* AgTaO3 [P4/mbm], (101) surface, 4.8 Å film: hybrid DFT (HSE06) ⟨dNN⟩ 1.952 Å, distance between the top and bottom atomic planes of the slab 5.063 Å, shortest nearest-neighbor distance 1.791 Å
* monoclinic Na2ScCrSe4 (sodium scandium chromium selenide) [P2/m]: r2SCAN+rVV10 largest local magnetic moment (spin contribution) 3.074 μ_B
* monoclinic Nb-Rh compound NbRh [P2_1/m], (010) surface plane, 11.4 Å film: optPBE-vdW work function Φ 4.69 eV
* monoclinic InGa2P2Sb [Cm]: MACE-MPA-0 (machine-learned potential) polycrystalline longitudinal sound velocity 4.535 km/s, S-wave velocity of the polycrystalline material 2.455 km/s, elastic Debye temperature θD 277.3 K
* monoclinic InHBr [C2/m], (001) surface plane, 13.4 Å film: optB88-vdW ionization potential (IP) 5.37 eV
* tetragonal CaMnRuGe2 (calcium manganese ruthenium germanide) [I-4m2]: DFT (PBEsol) density of electronic states g(E) within roughly 0.4 eV on either side of the Fermi level 0.511 states/eV per atom, near-EF spin polarization -10.01 %, largest local magnetic moment (spin contribution) 2.704 μ_B
* monoclinic CdZn2Se3 (cadmium zinc selenide) [Cc], (010) surface plane, 12.3 Å film: HISS computed minimum direct energy gap 2.810 eV
* monoclinic La2Cr2C3 (lanthanum chromium carbide) [C2/m], Cu_Cr defect, 1 in 8: vdW-DF-cx density of electronic states g(E) within roughly 0.4 eV on either side of the Fermi level 0.686 states/eV per atom